| compound | method | remark | result |
|---|---|---|---|
| formation of AlH* and N(CH3)3* from AlH(N(CH3)3)* on the RuAl(100) surface terminated by Al atoms | harmonic transition-state theory on r2SCAN+rVV10//rev-vdW-DF2 | the same calculation in rev-vdW-DF2 missed its lab check on barriers; no saddle was found on the path | log10(k_1/s⁻¹), forward step, T = 200 °C 10.3; log10(k_1/s⁻¹), forward step, T = 300 °C 11.1; log10(k_1/s⁻¹), forward step, T = 400 °C 11.6; log10 of the reverse rate coefficient in s⁻¹ per surface site at 300 °C, for unit coverages of the reacting species 9.1 |
| reaction IrF2* + H* → IrF* + HF* on the Ir(111) surface | harmonic transition-state theory on RPBE//rev-vdW-DF2 | - | log10 of the forward reaction rate per site in s⁻¹ at unit coverages and 200 °C 8.4; log10 of the forward reaction rate per site in s⁻¹ at unit coverages and 300 °C 9.1; log10 of the forward reaction rate per site in s⁻¹ at unit coverages and 400 °C 9.5; log10 of the reverse rate coefficient in s⁻¹ per surface site at 300 °C, for unit coverages of the reacting species 4.5 |
| dissociation of adsorbed CH3NCH into adsorbed CH3NC and an adsorbed H atom on Ni-terminated δ-Ni2Si(100) (axes b < a < c) | harmonic transition-state theory on optB88-vdW//rev-vdW-DF2 | the same calculation in rev-vdW-DF2 missed its lab check on barriers | log10(k_1/s⁻¹), forward step, T = 200 °C 2.8; log10(k_1/s⁻¹), forward step, T = 300 °C 4.7; log10(k_1/s⁻¹), forward step, T = 400 °C 6.1; log10 of the reverse rate coefficient in s⁻¹ per surface site at 300 °C, for unit coverages of the reacting species 6.0 |
| scission of surface-bound CH3CH2C(O)CCHCHC into surface-bound CH3CH2CO and CCHCHC on Co(0001) | harmonic transition-state theory on optB88-vdW//rev-vdW-DF2 | the same calculation in rev-vdW-DF2 missed its lab check on barriers | log10(k_1/s⁻¹), forward step, T = 200 °C 7.7; log10(k_1/s⁻¹), forward step, T = 300 °C 8.7; log10(k_1/s⁻¹), forward step, T = 400 °C 9.3; log10 of the reverse rate coefficient in s⁻¹ per surface site at 300 °C, for unit coverages of the reacting species 9.9 |
| surface reaction H2* + O* → OH* + H* on the Mo(321) surface | harmonic transition-state theory on optB88-vdW//rev-vdW-DF2 | the same calculation in rev-vdW-DF2 missed its lab check on barriers | log10 of the forward reaction rate per site in s⁻¹ at unit coverages and 200 °C 3.2; log10 of the forward reaction rate per site in s⁻¹ at unit coverages and 300 °C 4.9; log10 of the forward reaction rate per site in s⁻¹ at unit coverages and 400 °C 6.1; log10 of the reverse rate coefficient in s⁻¹ per surface site at 300 °C, for unit coverages of the reacting species 2.9 |
| decomposition of adsorbed Al(CH3CH(CH2)CH3)F to adsorbed AlF and CH3CH(CH2)CH3 on the Al/Ir termination of IrAl(110) | harmonic transition-state theory on optB88-vdW//rev-vdW-DF2 | the same calculation in rev-vdW-DF2 missed its lab check on barriers | log10(k_1/s⁻¹), forward step, T = 200 °C 4.7; log10(k_1/s⁻¹), forward step, T = 300 °C 6.0; log10(k_1/s⁻¹), forward step, T = 400 °C 6.9; log10 of the reverse rate coefficient in s⁻¹ per surface site at 300 °C, for unit coverages of the reacting species 6.3 |
| the reaction RhI3* → RhI2* + I* on Rh(111) | harmonic transition-state theory on RPBE//rev-vdW-DF2 | - | log10(k_1/s⁻¹), forward step, T = 200 °C 10.4; log10(k_1/s⁻¹), forward step, T = 300 °C 10.8; log10(k_1/s⁻¹), forward step, T = 400 °C 11.0; log10 of the reverse rate coefficient in s⁻¹ per surface site at 300 °C, for unit coverages of the reacting species 9.9; log₁₀ of the surface reaction probability per collision from the gas phase at 300 °C 0.0 |
| the reaction Pt(CH2CHCH2)* + H* → Pt* + CH3CHCH2* on Si-terminated PtSi(011) (axes b < a < c) | harmonic transition-state theory on r2SCAN+rVV10//rev-vdW-DF2 | the same calculation in rev-vdW-DF2 missed its lab check on barriers; the saddle is mainly another motion than the bond's breaking | log10 of the forward reaction rate per site in s⁻¹ at unit coverages and 200 °C -5.7; log10 of the forward reaction rate per site in s⁻¹ at unit coverages and 300 °C -2.4; log10 of the forward reaction rate per site in s⁻¹ at unit coverages and 400 °C -0.1; log10 of the reverse rate coefficient in s⁻¹ per surface site at 300 °C, for unit coverages of the reacting species 3.1 |